r²SCAN ΔSCF run on gallium zinc oxide (amorphous, 2 Ga per 1 Zn), O atom (of a hydroxyl; neighbours Zn at 1.95 Å (which has 4 O), Zn at 2.04 Å (2 O), Zn at 2.08 Å (5 O); H at 0.995 Å; 0.99 Å from the defect) at interstitial H (charge -1; as a hydroxyl; nearest metals Zn at 2.4 Å, Zn at 2.5 Å, Zn at 2.6 Å, Zn at 2.8 Å and Ga at 2.8 Å) (remark: a learned potential made the glass; metals trap two of the electrons, and in HSE06 such forms are almost never as stable as charge +1; includes a lasting rearrangement of the glass; without the cell's charged background, about 0.2 eV higher per unit of positive charge) finished: core-level O 1s binding-energy shift (relative to its element's mean in the defect-free film) = 0.68 eV
RPBE ΔSCF on r²SCAN+rVV10 geometries run on bare RuAl(110), O atom (bonded to H and C, and to Ru of the surface) of intact adsorbed MeOH, coverage 1.00 per nm² (remark: not checked against measurements) finished: core-level O 1s binding-energy shift (relative to O bonded to H and C in gaseous MeOH, after adding the adsorbate-free surface's work function) = -1.17 eV
LAK ΔSCF on r²SCAN geometries run on indium zinc oxide (amorphous, 1 In per 1 Zn), O atom (of those within 4 Å) whose 1s level changes most at an O vacancy (charge 0) (remark: not checked against measurements; a learned potential made the glass; some sites may ionize in a larger cell; some sites aren't minima in HSE06; some sites include a lasting rearrangement of the glass) finished: core-level O 1s binding-energy shift (relative to its element's mean in the defect-free film, mean over 15 sites) = -0.03 eV, core-level O 1s binding-energy shift (relative to its element's mean in the defect-free film, lowest of 15 sites) = -0.52 eV, core-level O 1s binding-energy shift (relative to its element's mean in the defect-free film, highest of 15 sites) = 0.67 eV, scatter (1σ) of the core-level O 1s binding-energy shift (over 15 sites) = 0.33 eV, core-level O 1s binding-energy shift (relative to its element's mean in the defect-free film, mean over the 5 sites where it's bonded to 2 In and 2 Zn) = -0.02 eV, core-level O 1s binding-energy shift (relative to its element's mean in the defect-free film, mean over the 5 sites where it's bonded to 1 In and 3 Zn) = 0.15 eV
HSE06 ΔSCF on r²SCAN geometries run on a-InGaZnO₄ cooled at a rate of 270 × 10¹² K/s, hydroxyl's O at interstitial H (charge -1; with two electrons trapped on metals) (remark: a learned potential made the glass; without the cell's charged background, about 0.2 eV higher per unit of positive charge; some sites may ionize in a larger cell; some sites aren't minima in HSE06; most sites include a lasting rearrangement of the glass; most sites are probably less stable than at charge +1) finished: core-level O 1s binding-energy shift (relative to its element's mean in the defect-free film, mean over 32 sites) = 1.15 eV, core-level O 1s binding-energy shift (relative to its element's mean in the defect-free film, lowest of 32 sites) = -0.04 eV, core-level O 1s binding-energy shift (relative to its element's mean in the defect-free film, highest of 32 sites) = 2.14 eV, core-level O 1s binding-energy shift (relative to its element's mean in the defect-free film, mean over the 3 sites where it's bonded to 2 Ga and 1 Zn) = 1.88 eV, core-level O 1s binding-energy shift (relative to its element's mean in the defect-free film, mean over the 4 sites where it's bonded to 2 In) = 0.29 eV, core-level O 1s binding-energy shift (relative to its element's mean in the defect-free film, mean over the 5 sites where it's bonded to 2 In and 1 Zn) = 0.94 eV
PBEsol ΔSCF on r²SCAN+rVV10 geometries run on α-cristobalite SiO2(101) with 4.9 single silanols per nm², O atom (in C6H20HfN3O3Zr; bonded to H, Hf and Zr) of the adsorbed product of the step Hf-O-H* + Zr(NMe2)4 → Hf-O-Zr(NMe2)3* + HNMe2 (earlier: HfCl4 binds at O-H and loses Cl as HCl, then H2O replaces the grafted group's Cl with OH, releasing HCl (three times)), coverage 0.61 per nm² (remark: not checked against measurements; the product may have lower forms) finished: core-level O 1s binding-energy shift (relative to O bonded to 2 H in gaseous H2O) = -2.20 eV
HSE06 ΔSCF on r²SCAN geometries run on hexagonal La2O3 (P-3m1), Sb on La's site, charge 0, atom: O with 1 Sb at 2.05 Å and 3 La at 2.43 Å, 2.1 Å from the defect (remark: such values missed their lab check) finished: core-level O 1s binding-energy shift (relative to the same site in the perfect crystal) = 0.64 eV, core-level O 1s binding-energy shift (relative to the mean over O's sites in the perfect crystal) = 0.77 eV
r²SCAN ΔSCF on r²SCAN+rVV10 geometries run on clean (111) surface of iridium, O atom (bonded to C; O-C 1.14 Å; one of 3 alike) of intact adsorbed Mo(CO)6, adsorbed at an areal density of 0.98/nm² (remark: not checked against measurements; at best metastable, as a reacted form is lower; a charge-transfer final state, so the main line may lie higher) finished: core-level O 1s binding-energy shift (relative to O bonded to C in gaseous hexacarbonylmolybdenum, after adding the adsorbate-free surface's work function) = -2.04 eV, final-state (screening) part of the O 1s shift (relative to O bonded to C in gaseous hexacarbonylmolybdenum, after adding the adsorbate-free surface's work function) = -2.08 eV
HSE06 ΔSCF run on model structure 3 for the SiO₂-on-Si(001) system, O atom (bonded to 2 Si at 1.65 to 1.66 Å with an angle of 156°; 1.9 Å from the defect's centre; at the interface) at a Si vacancy (charge 0; 0.6 Å into the Si from the interface) in a stack (remark: atoms' shifts narrowly missed their lab check; one small model of the interface; includes a wider rearrangement of the stack; atoms move off their sites) finished: core-level O 1s binding-energy shift (relative to the mean line inside the amorphous SiO2 without the defect) = -1.06 eV
r²SCAN ΔSCF on HSE06 geometries run on SiO2 on 4H-SiC(11-20), O atom (bonded to 2 Si at 1.63 to 1.64 Å with an angle of 125°; 2.8 Å from the defect's centre; 0.6 Å into the amorphous SiO2 from the interface) at a C dangling bond (backed by three Si) with added F (charge 0; 0.2 Å into the 4H-SiC from the interface) in a stack (remark: atoms' shifts narrowly missed their lab check; one small model of the interface) finished: core-level O 1s binding-energy shift (relative to the mean line inside the amorphous SiO2 without the defect) = -0.98 eV
r²SCAN ΔSCF on r²SCAN+rVV10 geometries run on hydroxylated monoclinic HfO2(-111), with 2.3 terminal OH and 2.3 bridging OH per nm², O atom (in HMoO3; bonded to H and Mo) of the adsorbed product of the step O-MoO2Cl* + H2O → O-MoO2(OH)* + HCl (earlier: MoO2Cl2 binds at O-H and loses Cl as HCl), coverage 0.76 per nm² (remark: not checked against measurements; the product may have lower forms) finished: core-level O 1s binding-energy shift (relative to O bonded to Mo in gaseous MoO2Cl2) = -0.91 eV, initial-state part of the O 1s shift (relative to O bonded to Mo in gaseous MoO2Cl2) = -0.61 eV, final-state (screening) part of the O 1s shift (relative to O bonded to Mo in gaseous MoO2Cl2) = -0.30 eV
r²SCAN ΔSCF on r²SCAN+rVV10 geometries run on clean (110) surface of tungsten, O atom (in ClMoO2; bonded to Mo, and to W of the surface) of the adsorbed product of the step MoO2Cl2 → MoO2Cl* + Cl*, adsorbed at an areal density of 0.88/nm² (remark: not checked against measurements; the product may have lower forms) finished: core-level O 1s binding-energy shift (relative to O bonded to Mo in gaseous MoO2Cl2, after adding the adsorbate-free surface's work function) = -3.55 eV, initial-state part of the O 1s shift (relative to O bonded to Mo in gaseous MoO2Cl2, after adding the adsorbate-free surface's work function) = -0.56 eV, final-state (screening) part of the O 1s shift (relative to O bonded to Mo in gaseous MoO2Cl2, after adding the adsorbate-free surface's work function) = -2.99 eV
LAK ΔSCF on r²SCAN geometries run on amorphous Ga-Zn oxide (Ga:Zn = 1:1), O atom (of those within 4 Å) whose 1s level changes most at an O vacancy holding one H (charge -1; with two electrons trapped on metals) (remark: not checked against measurements; a learned potential made the glass; without the cell's charged background, about 0.2 eV higher per unit of positive charge; most sites are probably less stable than at charge +1) finished: core-level O 1s binding-energy shift (relative to its element's mean in the defect-free film, mean over 6 sites) = -0.56 eV, core-level O 1s binding-energy shift (relative to its element's mean in the defect-free film, lowest of 6 sites) = -1.24 eV, core-level O 1s binding-energy shift (relative to its element's mean in the defect-free film, highest of 6 sites) = 0.35 eV
PBEsol ΔSCF on r²SCAN geometries run on HfSiO₄ (I4₁/amd, No. 141), Hᵢ–N_O complex, charge 0, atom: O with 1 Si at 1.63 Å and 2 Hf at 2.14 to 2.29 Å, 2.1 Å from the defect (remark: such values missed their lab check) finished: core-level O 1s binding-energy shift (relative to the perfect crystal) = 0.10 eV
HSE06 ΔSCF run on amorphous InGaZn₄O₇ capped with amorphous HfO₂, O atom (bonded to 2 Zn at 1.99 to 2.04 Å and 2 In at 2.22 to 2.29 Å; 6.0 Å into the amorphous InGaZn4O7 from the interface) in a stack (remark: atoms' shifts narrowly missed their lab check; one small model of the interface) finished: core-level O 1s binding-energy shift (relative to the mean line inside the amorphous InGaZn4O7) = -0.47 eV
PBEsol ΔSCF on r²SCAN geometries run on c-In₂O₃, Bi_In center, charge +2, on the In site with 6 O at 2.18 Å, atom: O with 1 Bi at 2.12 Å and 3 In at 2.20 to 2.30 Å, 2.1 Å from the defect (remark: such values missed their lab check) finished: core-level O 1s binding-energy shift (relative to the perfect crystal) = 1.17 eV
r²SCAN ΔSCF run on amorphous In-Ga-Zn oxide (In:Ga:Zn = 5:1:6), O atom (of a hydroxyl; neighbours Zn at 2.07 Å (which has 4 O), Zn at 2.11 Å (4 O), In at 2.23 Å (5 O); H at 0.992 Å; 0.99 Å from the defect) at interstitial H (charge -1; as a hydroxyl; nearest metals Zn at 2.1 Å, In at 2.4 Å, Zn at 2.5 Å, Zn at 2.6 Å and Zn at 2.9 Å) (remark: a learned potential made the glass; the structure isn't a minimum in HSE06; it may ionize in a larger cell; metals trap two of the electrons, and in HSE06 such forms are almost never as stable as charge +1; includes a lasting rearrangement of the glass; without the cell's charged background, about 0.2 eV higher per unit of positive charge) finished: core-level O 1s binding-energy shift (relative to its element's mean in the defect-free film) = 1.82 eV
r²SCAN ΔSCF run on a-InGaZnO (In:Ga:Zn = 4:1:1), O atom (of a hydroxyl; neighbours Zn at 1.92 Å (which has 5 O), In at 2.26 Å (5 O); H at 0.974 Å; 0.97 Å from the defect) at interstitial H (charge -1; as a hydroxyl; nearest metals Zn at 2.5 Å, In at 2.8 Å, In at 2.8 Å, Ga at 3.0 Å and Ga at 3.1 Å) (remark: a learned potential made the glass; it may ionize in a larger cell; metals trap two of the electrons, and in HSE06 such forms are almost never as stable as charge +1; without the cell's charged background, about 0.2 eV higher per unit of positive charge) finished: core-level O 1s binding-energy shift (relative to its element's mean in the defect-free film) = 0.50 eV
LAK ΔSCF on r²SCAN geometries run on a-InGaZnO (In:Ga:Zn = 3:1:1), O atom (of a hydroxyl; neighbours Zn at 1.97 Å (which has 4 O), Ga at 2.07 Å (5 O), Ga at 2.11 Å (5 O); H at 0.978 Å; 0.98 Å from the defect) at an O vacancy holding two H (charge +2; as one H on metal and a hydroxyl; the missing O was bonded to 1 In and 3 Zn; nearest metals In at 2.0 Å, Zn at 2.1 Å, Zn at 2.3 Å, Zn at 2.8 Å and Zn at 3.1 Å) (remark: a learned potential made the glass; without the cell's charged background, about 0.2 eV higher per unit of positive charge) finished: core-level O 1s binding-energy shift (relative to its element's mean in the defect-free film) = 1.88 eV
PBEsol ΔSCF on r²SCAN geometries run on amorphous HfO2 between TiN(001) electrodes with 5.2 more O per nm², O atom (bonded to 2 Ti at 1.94 to 2.00 Å and 2 Hf at 2.54 to 2.56 Å; 1.9 Å into the amorphous HfO2 from the electrode's outer plane) in a stack (remark: atoms' shifts narrowly missed their lab check; one small model of the interface; the stack has a lower, rebuilt form; the shift's zero is unsure by a few tenths of an eV) finished: core-level O 1s binding-energy shift (relative to the mean line 3 to 5.5 Å from the metal in the amorphous HfO2) = -0.60 eV, initial-state part of the O 1s shift (relative to the mean line 3 to 5.5 Å from the metal in the amorphous HfO2) = 0.38 eV, final-state (screening) part of the O 1s shift (relative to the mean line 3 to 5.5 Å from the metal in the amorphous HfO2) = -0.98 eV
HSE06 ΔSCF on r²SCAN geometries run on alpha-Al2O3 (R-3c), C on Al's site next to F on O's site, charge +2, atom: O with 1 C at 1.31 Å and 1 Al at 2.03 Å, 1.3 Å from the defect (remark: such values missed their lab check) finished: core-level O 1s binding-energy shift (relative to the perfect crystal) = 3.24 eV
LAK ΔSCF on r²SCAN geometries run on amorphous In-Ga-Zn oxide (In:Ga:Zn = 10:1:1), hydroxyl's O at an O vacancy holding two H (charge +2) (remark: a learned potential made the glass; without the cell's charged background, about 0.2 eV higher per unit of positive charge) finished: core-level O 1s binding-energy shift (relative to its element's mean in the defect-free film, mean over 4 sites) = 1.59 eV, core-level O 1s binding-energy shift (relative to its element's mean in the defect-free film, lowest of 4 sites) = 1.26 eV, core-level O 1s binding-energy shift (relative to its element's mean in the defect-free film, highest of 4 sites) = 1.86 eV
r²SCAN ΔSCF on HSE06 geometries run on HfO₂/SiO₂ on a (001)-oriented silicon substrate, O atom (bonded to 3 Hf at 1.97 to 2.27 Å; 3.6 Å into the amorphous HfO2 from the SiO2/HfO2 interface nearest the channel's lower face) in a stack (remark: atoms' shifts narrowly missed their lab check; one small model of the interface; a final state kept from drawing electrons into an empty level; includes this model's interface dipole) finished: core-level O 1s binding-energy shift (relative to the mean line inside the amorphous SiO2 on the channel's upper face) = -1.38 eV
HSE06 ΔSCF on r²SCAN geometries run on rutile TiO2 (P42/mnm), vacancy of Ti, charge -4, atom: O with 2 Ti at 1.82 Å, 2.1 Å from the defect (remark: such values missed their lab check) finished: core-level O 1s binding-energy shift (relative to the perfect crystal) = -0.24 eV
HSE06 ΔSCF on r²SCAN geometries run on indium zinc oxide (amorphous, 1 In per 2 Zn), O atom (neighbours In at 2.09 Å (which has 5 O), In at 2.13 Å (6 O), In at 2.27 Å (6 O), Zn at 2.30 Å (5 O)), undefected host, quenched structure no. 2 (remark: not checked against measurements; a learned potential made the glass) finished: core-level O 1s binding-energy shift (relative to its element's mean in the defect-free film) = 0.00 eV